an O vacancy holding one H in amorphous In-Sn-Zn oxide (In:Sn:Zn = 4:1:1), charge -1, with H bonded to Zn at 1.65 Å, In at 2.05 Å, and 2.69 Å from the nearest O | r2SCAN (remark: a learned potential made the glass; this method's wavenumbers just missed their lab check) | highest harmonic wavenumber of H 1441 cm-1 | Bader charge of H -0.47 e